* amorphous In-Ga-Zn-O (In:Ga:Zn = 10:1:1), In atom (bonded to 6 O at 2.05 to 2.27 Å), pristine, quenched model 2: HSE06 on r2SCAN geometries (remark: such values missed their lab check, which had only other elements; a learned potential made the glass) ¹¹⁵In quadrupolar coupling constant C_Q 110 MHz
* amorphous indium zinc oxide with an atomic In:Zn ratio of 1:1, In atom (bonded to 6 O at 2.09 to 2.52 Å), pristine, quenched model 2: HSE06 on r2SCAN geometries (remark: such values missed their lab check, which had only other elements; a learned potential made the glass) ¹¹⁵In quadrupolar coupling constant C_Q -237 MHz
* amorphous InGaZnO4 generated with a cooling rate of 270 K/ps, In atom (with a share of the trapped electrons; neighbours O at 2.17, 2.24, 2.25 and 2.55 Å; nearest metal In at 2.86 Å; 0.99 Å from the defect) at an O vacancy (charge 0; the missing O was bonded to 2 In and 1 Ga; nearest metals In at 1.0 Å, In at 2.2 Å, Ga at 2.9 Å, Ga at 3.4 Å and Zn at 3.7 Å): LAK on r2SCAN geometries (remark: such values missed their lab check, which had only other elements; a learned potential made the glass; the structure isn't a minimum in HSE06) ¹¹⁵In quadrupolar coupling constant C_Q -234 MHz, quadrupole asymmetry parameter η 0.36
* amorphous In-Ga-Zn-O (In:Ga:Zn = 1:1:2), In atom (bonded to 5 O; 3.41 Å from the defect) at interstitial H (charge +1; as a hydroxyl; nearest metals Zn at 2.5 Å, Zn at 2.6 Å, Zn at 2.6 Å, Zn at 2.9 Å and Zn at 3.0 Å): HSE06 on r2SCAN geometries (remark: such values missed their lab check, which had only other elements; a learned potential made the glass; includes a lasting rearrangement of the glass) ¹¹⁵In quadrupolar coupling constant C_Q -277 MHz
* amorphous indium zinc oxide with an atomic In:Zn ratio of 1:5, In atom (bonded to 5 O; to 6 O without the defect; 3.34 Å from the defect) at interstitial H (charge -1; as a hydroxyl; nearest metals Zn at 2.4 Å, Zn at 2.5 Å, Zn at 2.5 Å, Zn at 2.5 Å and Zn at 2.6 Å): HSE06 on r2SCAN geometries (remark: such values missed their lab check, which had only other elements; a learned potential made the glass; it may ionize in a larger cell; metals trap two of the electrons, and in HSE06 such forms are almost never as stable as charge +1) ¹¹⁵In quadrupolar coupling constant C_Q 126 MHz
* amorphous indium gallium oxide with an atomic In:Ga ratio of 1:2, In atom (bonded to 6 O at 2.02 to 2.36 Å), pristine, quenched model 1: r2SCAN with semicore states (remark: such values missed their lab check, which had only other elements; a learned potential made the glass) ¹¹⁵In quadrupolar coupling constant C_Q -337 MHz
* amorphous In-Ga-Zn-O (In:Ga:Zn = 1:3:2), In atom (bonded to 6 O; 3.35 Å from the defect) at an O vacancy holding one H (charge -1; as H on metal; the missing O was bonded to 2 Ga and 1 Zn; nearest metals Zn at 1.9 Å, Ga at 2.0 Å, Ga at 2.7 Å, Ga at 3.2 Å and In at 3.4 Å): HSE06 on r2SCAN geometries (remark: such values missed their lab check, which had only other elements; a learned potential made the glass; metals trap two of the electrons, and in HSE06 such forms are almost never as stable as charge +1) ¹¹⁵In quadrupolar coupling constant C_Q 372 MHz
* amorphous In-Ga-Zn-O (In:Ga:Zn = 3:2:1), In atom (bonded to 5 O; 2.98 Å from the defect) at an O vacancy (charge +2; the missing O was bonded to 2 In and 2 Ga; nearest metals In at 2.2 Å, Ga at 2.2 Å, Ga at 2.3 Å, In at 2.4 Å and In at 3.0 Å): LAK on r2SCAN geometries (remark: such values missed their lab check, which had only other elements; a learned potential made the glass; includes a lasting rearrangement of the glass; the sign means little, as η is near 1) ¹¹⁵In quadrupolar coupling constant C_Q 266 MHz
* amorphous In-Ga-Zn-O (In:Ga:Zn = 5:1:6), In atom (bonded to 5 O; 3.82 Å from the defect) at an O vacancy holding one H (charge -1; as H on metal; the missing O was bonded to 2 In and 2 Zn; nearest metals Zn at 1.8 Å, In at 2.0 Å, Zn at 2.3 Å, In at 2.7 Å and In at 3.7 Å): LAK on r2SCAN geometries (remark: such values missed their lab check, which had only other elements; a learned potential made the glass; it may ionize in a larger cell; metals trap two of the electrons, and in HSE06 such forms are almost never as stable as charge +1) ¹¹⁵In quadrupolar coupling constant C_Q 206 MHz
* amorphous In-Ga-Zn oxide (In:Ga:Zn = 2:1:1), In atom (bonded to 5 O; to 4 O without the defect; 3.86 Å from the defect) at interstitial H (charge -1; as H on metal; nearest metals In at 1.8 Å, In at 2.3 Å, Zn at 2.4 Å, Zn at 3.0 Å and Zn at 3.1 Å): HSE06 on r2SCAN geometries (remark: such values missed their lab check, which had only other elements; a learned potential made the glass; usually not the lowest form at this charge) ¹¹⁵In quadrupolar coupling constant C_Q 257 MHz
* amorphous indium gallium oxide with an atomic In:Ga ratio of 1:1, In atom (bonded to 4 O; 3.37 Å from the defect) at interstitial H (charge -1; as H on metal; nearest metals In at 1.8 Å, Ga at 2.3 Å, Ga at 2.9 Å, In at 3.0 Å and Ga at 3.2 Å): DFT-r2SCAN (remark: such values missed their lab check, which had only other elements; a learned potential made the glass; usually not the lowest form at this charge) ¹¹⁵In quadrupolar coupling constant C_Q -334 MHz, quadrupole asymmetry parameter η 0.67
* amorphous In-Ga-Zn-O (In:Ga:Zn = 2:2:1), In atom (bonded to 5 O at 2.07 to 2.33 Å), pristine, quenched model 6: DFT-r2SCAN (remark: such values missed their lab check, which had only other elements; a learned potential made the glass) ¹¹⁵In quadrupolar coupling constant C_Q -73 MHz, quadrupole asymmetry parameter η 0.81
* amorphous In-Ga-Zn oxide (In:Ga:Zn = 1:1:4), In atom (bonded to 5 O; 2.52 Å from the defect) at interstitial H (charge -1; as a hydroxyl; nearest metals Zn at 2.5 Å, In at 2.5 Å, Zn at 2.6 Å, Zn at 2.6 Å and In at 2.7 Å): DFT-r2SCAN (remark: such values missed their lab check, which had only other elements; a learned potential made the glass; it may ionize in a larger cell; metals trap two of the electrons, and in HSE06 such forms are almost never as stable as charge +1; includes a lasting rearrangement of the glass) ¹¹⁵In quadrupolar coupling constant C_Q -88 MHz, quadrupole asymmetry parameter η 0.16
* amorphous In-Ga-Zn oxide (In:Ga:Zn = 4:1:1), In atom (bonded to 4 O; 3.48 Å from the defect) at interstitial H (charge +1; as a hydroxyl; nearest metals Ga at 2.5 Å, In at 2.5 Å, In at 2.5 Å, Zn at 2.7 Å and In at 3.3 Å): DFT-r2SCAN (remark: such values missed their lab check, which had only other elements; a learned potential made the glass; the sign means little, as η is near 1) ¹¹⁵In quadrupolar coupling constant C_Q -145 MHz, quadrupole asymmetry parameter η 0.95
* glassy In2O3, In atom (bonded to 6 O; 3.77 Å from the defect) at an O vacancy holding one H (charge +1; as H on metal; the missing O was bonded to 4 In; nearest metals In at 2.0 Å, In at 2.5 Å, In at 2.6 Å, In at 3.0 Å and In at 3.7 Å): LAK on r2SCAN geometries (remark: such values missed their lab check, which had only other elements; a learned potential made the glass) ¹¹⁵In quadrupolar coupling constant C_Q 179 MHz
* amorphous In-Ga-Zn-O (In:Ga:Zn = 3:1:2), In atom (bonded to 6 O; 3.79 Å from the defect) at an O vacancy holding one H (charge +1; as H on metal; the missing O was bonded to 1 In, 1 Ga and 2 Zn; nearest metals Zn at 2.0 Å, Zn at 2.0 Å, In at 2.5 Å, Ga at 2.9 Å and Ga at 3.2 Å): DFT-r2SCAN (remark: such values missed their lab check, which had only other elements; a learned potential made the glass; the sign means little, as η is near 1) ¹¹⁵In quadrupolar coupling constant C_Q -296 MHz, quadrupole asymmetry parameter η 0.99